{"compound": "spiroffite (Mn2Te3O8)", "system": "(100)-oriented surface", "method": "r²SCAN+rVV10", "surface energy σ [J m-2]": 0.6}